Simulation summary

[r²SCAN+U] (0001) NiPdF6 surface (R-3), outermost layer a half layer of Ni, subsurface 3 F: calculated surface band gap = 1.02 eV
[DFT-r2SCAN] Ba3Sc2O6 (I4/mmm), (001) surface, ending in O over Ba: calculated surface band gap = 2.41 eV
[DFT-r2SCAN] (001) LiYSiO4 surface (P21/c), outermost layer a half layer of O, subsurface O: calculated surface band gap = 4.67 eV
[DFT-r2SCAN] (001) orthorhombic perovskite potassium cadmium trifluoride surface, outermost layer 2 F, subsurface F: calculated surface band gap = 4.11 eV
[r²SCAN+rVV10] (001) C12H8Cl2FeN4 surface (P21/c), outermost layer a half layer of H, subsurface a half layer of H, C, CH, C, Cl, N, H, N, C, C, FeC2, C, C, N, H, N, Cl, C, CH, C, 2 H, 2 H and C: calculated surface band gap = 0.97 eV
[DFT-r2SCAN] (10-2) GdTa3O9 surface (P21/m), outermost layer 2 O, subsurface 2 O and O: calculated surface band gap = 3.01 eV
[r²SCAN+U+rVV10] (110) Tl2MnF5·H2O surface (Cmcm), outermost layer a half layer of Tl, subsurface O: calculated surface band gap = 2.08 eV
[r²SCAN+U] (102) Co2V2O5(SeO3)2 surface (P21/m), outermost layer O, subsurface O, 3 O, O4Se, Co2V2O2 and Se: calculated surface band gap = 1.71 eV
[DFT-r2SCAN] (001) orthorhombic calcium metaplumbate surface, outermost layer 2 O, subsurface O: calculated surface band gap = 1.22 eV
[DFT-r2SCAN] LiNbF6 (R-3), (2-1-16) surface, ending in half a plane of F over F, 2 F, LiNb, half a plane of F and F: calculated surface band gap = 5.76 eV
[r²SCAN+rVV10] (100) Ba2P7Br surface (P21/m), outermost layer Ba, subsurface Br: calculated surface band gap = 1.71 eV
[r²SCAN+rVV10] (100) ordered In0.75Al0.25Sb surface (P-43m), outermost layer a half layer of In, subsurface 2 Sb: calculated surface band gap = 0.59 eV
[r²SCAN+U] (110) Ni5O8 surface (C2/m), outermost layer O, subsurface O and Ni: calculated surface band gap = 0.43 eV
[DFT-r2SCAN] SrCu2S2 (Pnma), (210) surface, ending in Cu over Cu and Sr: calculated surface band gap = 1.19 eV
[DFT-r2SCAN] (112) AgPtF6 surface (P-1), outermost layer F, subsurface F and 4 F: calculated surface band gap = 0.00 eV
[DFT-r2SCAN] (100) tetragonal lanthanum orthovanadate surface, outermost layer O, subsurface LaVO2: calculated surface band gap = 3.09 eV
[r²SCAN+rVV10] (201) α-selenium(IV) oxide surface, outermost layer O, subsurface Se: calculated surface band gap = 3.83 eV
[r²SCAN+rVV10] (001) Ba3S4I2 surface (C2/c), outermost layer a half layer of S, subsurface I, S, 3 Ba, S, I and 2 S: calculated surface band gap = 2.00 eV
[r²SCAN+U] (100) SrFe3(P2O7)2 surface (P21/c), outermost layer O (out of PO), subsurface a half layer of Sr, P (out of PO) and O: calculated surface band gap = 3.04 eV
[DFT-r2SCAN] CaBiO(PO4) (P-1), (001) surface, outermost layer O, subsurface Bi: calculated surface band gap = 4.12 eV
[DFT-r2SCAN] (001) Pd(SeO3)2 surface (P21/c), outermost layer O, subsurface Se: calculated surface band gap = 1.65 eV
[DFT-r2SCAN] LaYO2(O2) (Cm), (010) surface, outermost layer LaYO2(O2), subsurface LaYO2(O2): calculated surface band gap = 3.28 eV
[DFT-r2SCAN] (110) GeAs2O7 surface (P-1), outermost layer a half layer of O, subsurface As: calculated surface band gap = 2.35 eV
[r²SCAN+rVV10] (100) AuIn5Te8 surface (C2), outermost layer 2 Te (out of InTe2), subsurface In (out of InTe2) and Te: calculated surface band gap = 0.37 eV